Calculated properties

Formula, Symmetry, System, Method, Calculated VBM–CBM gap [eV]
Sb2Se2Te, R3m, -, rVV10, 0.27
TiCo4Cu3, I4/mmm, on the lattice of TiCo4Al3, PBEsol, 0.00
Ga3AlP2Sb2, Cmm2, -, HSE06, 0.96
CdRh2In, Fm-3m, -, HSEsol, 0.00